First-principles data

Compound  Symmetry  Case  Method  Remark  Result
stack of orthorhombic Hf0.5Zr0.5O2 between W(001) electrodes with 6.0 more O per nm²  -  at interface 2  HSE06  one small model of the interface; this method failed its lab check  electron barrier from the Fermi level to the oxide's CBM 2.10 eV
Pd_3 on clean tetragonal W2N(001) (β-Mo2N structure)  -  minimum-energy configuration found, non-reacted with the surface  r2SCAN+rVV10  this method missed its lab check; rests on an intact structure that is metastable against reacting with the surface; the slab's magnetism may be an artefact; this method wrongly makes the bulk metal magnetic; the surface is metastable, as it has a lower form  energy per atom relative to the bulk metal -0.11 eV
the product complex of the gas-phase reaction Hf(N(CH3)2)3Cp + Si(OH)(NH2)3 → Hf(OSi(NH2)3)(N(CH3)2)2Cp + HN(CH3)2  -  singlet; second reactant: a molecular model of a silanol on nitride; surface modeled: silicon nitride  ωB97X-D3(BJ)  -  entropy at 298 K and 1 bar relative to the separated reactants -225.8 J/(mol K); total Hirshfeld charge on the first reactant's atoms 0.15 e
reaction Al(hfac)(CH3)2* → Al(CH3)2* + hfac* on Ru(0001)  -  hfac: hexafluoroacetylacetonate  rev-vdW-DF2  this method puts whole depositions too far uphill  reaction energy (each species adsorbed separately) 0.74 eV
the aqueous equilibrium [Ru(H2O)6]³⁺ + F⁻ ⇌ [RuF(H2O)5]²⁺ + H2O  -  -  ωB97M-V/SMD//B3LYP-D4 with no outer waters  this method missed its lab check; the method's mean absolute error on like measurements is 8.1 log units  log10 of the binding constant at 25 °C 21.7; standard Gibbs energy of reaction at 25 °C -123.7 kJ/mol
thermal ALD of RuAl on Al-terminated RuAl(100) from Ru(acac)3, then Al(N(CH3)2)3, then H2  -  doses: 10 Pa for 2 s then 100 Pa for 10 s then 100 Pa for 10 s, with 5 s purges, acac: acetylacetonate  a mean-field microkinetic model on RPBE//rev-vdW-DF2 (worse than guessing on published processes)  this model missed its lab check; the model has no sink for the precursor's carbon, so any that stays limits growth; saturation is unsure, as dense layers rebuild the surface; the cycles deposit an excess of the co-reactant's metal; the co-reactant alone keeps depositing its own metal  net Al growth per cycle (300 °C) 11 atoms/nm²; net Ru growth per cycle (300 °C) 0.0060 atoms/nm²; net Al growth per cycle (400 °C) 39 atoms/nm²; net Ru growth per cycle (400 °C) 0.00 atoms/nm²
In-doped, O-deficient tetragonal Hf0.5Zr0.5O2 (P42/nmc) with In on 12.5% of cation sites and compensating vacancies on 3.12% of O sites  -  no applied stress, one SQS realization with cell contents Hf14Zr14In4O62  LDA  not checked against measurements  shortest edge of the pseudocubic cell 5.029 Å; middle edge of the pseudocubic cell 5.038 Å; longest edge of the pseudocubic cell 5.100 Å
TiNi2Cu  Pmmn  with the a axis shorter than b  PBEsol + Boltzmann transport  the same calculation in r2SCAN missed its lab check  phonon-limited resistivity at 673 K (along a) 25.3 μΩ cm; phonon-limited resistivity at 673 K (along b) 29.4 μΩ cm; phonon-limited resistivity at 673 K (along c) 65.1 μΩ cm; phonon-limited resistivity at 673 K (averaged over directions) 33.7 μΩ cm
cubic BN  F-43m  anti-phase boundary on the (112) plane, average of two inequivalent boundaries  LDA on r2SCAN geometries  not checked against measurements; the two boundaries charge each other, so it depends on their spacing  fault energy 7616 mJ/m²
alpha-quartz SiO2  P3221  C on Si's site next to interstitial O, charge -1, spin 1/2, about C1 symmetry, nucleus: O with 1 Si at 1.64 Å, part of the defect and with the most spin  HSE06  this charge is never the stable one  principal ¹⁷O hyperfine value (smallest in size) 82.7 MHz; principal ¹⁷O hyperfine value (middle in size) 85.9 MHz; principal ¹⁷O hyperfine value (largest in size) -301 MHz; core-polarization part of the isotropic ¹⁷O hyperfine coupling 109 MHz
clean Si(100)-p(2×2) with buckled dimers  -  surface Si atom (bonded to 3 Si, and to As of the adsorbate; 0.5 Å below the adsorbate-free surface's top heavy atom) beside intact adsorbed AsH3, adsorbate coverage of 0.85 per nm²  r2SCAN on r2SCAN+rVV10 geometries  at best metastable, as a reacted form is lower  Bader charge of Si (ground state) -0.02 e; Bader charge of Si (with the core hole, counting its charge) -0.90 e
gas-phase dissociative electron attachment e⁻ + RuMeF → RuMe⁻ + F  -  -  ωB97M-V//ωB97X-D3(BJ)  not checked against measurements; spin-contaminated  thermochemical threshold energy at 0 K 3.85 eV
gas-phase reaction La(OMe)3 → LaH(OMe)2 + HCHO  -  -  ωB97M-V//PBE0-D3(BJ)  not checked against measurements  reaction enthalpy at 298 K 266.0 kJ/mol; Gibbs energy of reaction at 298 K and 1 bar 221 kJ/mol; Gibbs energy of reaction at 500 K and 1 bar 187 kJ/mol; Gibbs energy of reaction at 700 K and 1 bar 153 kJ/mol
SnO2 (P42/mnm) with a substitutional phosphorus concentration of 1.7×10²¹ cm⁻³ (6.25% of the tin positions)  -  neutral dopants arranged periodically, fixed undoped r2SCAN cell, without spin-orbit interaction  LAK on r2SCAN geometries  the same calculation in HSE06 missed its lab check  optical effective mass along c (undoped host with as many electrons in rigid bands) 0.397 m_e; optical effective mass perpendicular to c (undoped host with as many electrons in rigid bands) 0.489 m_e
the gas-phase reaction Ta(NtBu)(NEt2)3 + NH3 → Ta(NtBu)(NH2)(NEt2)2 + HNEt2  -  -  r2SCAN-D4//PBE0-D3(BJ)  not checked against measurements; the barrier from the reactants' complex may be much higher  activation enthalpy at 298 K (one step, from separated reactants) 25.6 kJ/mol
MgO  Fm-3m  vacancy of O, charge +1, spin 1/2, about Oh symmetry, nucleus: Mg with 6 O at 2.09 to 2.14 Å, 2.91 Å from the atom with the most spin, mean of 24 alike  r2SCAN on HSE06 geometries  -  quadrupole coupling eQVzz/h of ²⁵Mg 1.09 MHz; net spin on the atom (in its Voronoi cell) 0.001 electrons
the gas-phase dissociative ionization e⁻ + BH2(NCO) → BH2 + NCO⁺ + 2 e⁻  -  -  ωB97M-V//ωB97X-D3(BJ)  not checked against measurements  thermochemical threshold energy at 0 K 17.61 eV
gaseous 2,2,2-trifluoroethanol (CF3CH2OH)  -  F atom (bonded to C; one of 3 alike), isolated-molecule calculation  HSE06 ΔSCF on r2SCAN+rVV10 geometries  -  core-level F 1s binding energy (from the vacuum level, calibrated to one measured line) 694.20 eV; core-level F 1s binding-energy shift (relative to F bonded to H in gaseous HF) -0.11 eV
a-InGaZnO4  -  O atom (bonded to 1 In, 1 Ga and 1 Zn; to 1 In, 2 Ga and 1 Zn without the defect; 2.78 Å from the defect) at an O vacancy holding one H (charge -1; as H on metal; the missing O was bonded to 3 In and 1 Ga; nearest metals In at 2.1 Å, In at 2.3 Å, Ga at 2.4 Å, In at 2.6 Å and Ga at 3.7 Å)  LAK on r2SCAN geometries  such values missed their lab check; a learned potential made the glass; metals trap two of the electrons, and in HSE06 such forms are almost never as stable as charge +1  quadrupole coupling C_Q of ¹⁷O 4.07 MHz
rutile TiO2  -  complex formed by an interstitial H atom and an interstitial H atom (H(i)–H(i)), charge 0, spin 1, about C1 symmetry, nucleus: O with 3 Ti at 1.87 to 2.02 Å, 2.02 Å from the atom with the most spin, mean of 2 alike  r2SCAN on HSE06 geometries  the sign means little, as η is near 1  quadrupole coupling eQVzz/h of ¹⁷O 1.15 MHz
cubic TaN  Fm-3m  under [111] uniaxial tensile stress  r2SCAN  in r2SCAN the structure is unstable, or nearly so, even before it's strained  distance between the Ta-N neighbours that the load stretches most (at 27.5% tensile strain) 2.317 Å; distance between the Ta-N neighbours that the load stretches most (at 30% tensile strain) 2.337 Å; distance between the Ta-N neighbours that the load stretches most (at 32.5% tensile strain) 2.356 Å; distance between the Ta-N neighbours that the load stretches most (at 35% tensile strain) 2.377 Å; distance between the Ta-N neighbours that the load stretches most (at 37.5% tensile strain) 2.399 Å; distance between the Ta-N neighbours that the load stretches most (at 40% tensile strain) 2.422 Å
orthorhombic HfO2  Pca21  interstitial Mg atom (Mg(i)), in the energetically most favorable arrangement on its migration route  r2SCAN  not checked against measurements  relaxation volume (charge +2, Fermi level at the valence band top) 15.7 Å³; relaxation volume (charge +2, Fermi level at the conduction band bottom) 19.3 Å³
clean (110) surface of tungsten  -  bis(ethylcyclopentadienyl)ruthenium adsorbed on a full inhibitor layer of butanal (bound by butanal → C4H7O* + ½ H2; 4.0 per nm²), surface cell area 1.48 nm²  transition-state theory on rev-vdW-DF2//r2SCAN+rVV10  not checked against measurements; with estimated vibrations  log10 of the rate constant of molecular desorption in s⁻¹ (150 °C) 12.8
zinc-blende GaAs  F-43m  N on As's site next to a vacancy of As, in the lowest form on its migration path  PBEsol  a rival form or path lies close; the same calculation in r2SCAN missed its lab check  lowest principal value of the elastic dipole (positive if it expands the crystal) (charge +1, Fermi level at the valence band top) -23.1 eV; middle principal value of the elastic dipole (positive if it expands the crystal) (charge +1, Fermi level at the valence band top) -15.4 eV; highest principal value of the elastic dipole (positive if it expands the crystal) (charge +1, Fermi level at the valence band top) -9.9 eV